First-principles data

According to r²SCAN on HSE06 geometries, Mg on Hf's site next to interstitial Cu in monoclinic HfO2 (P21/c) (charge +2, spin 1/2, about C1 symmetry, nucleus: Cu with 4 O at 1.81 to 1.84 Å, 1 Mg at 2.49 Å and 1 Hf at 2.65 Å, part of the defect, 3.57 Å from the atom with the most spin) has a site spin magnetisation (Voronoi-cell integration) of 0.004 electrons.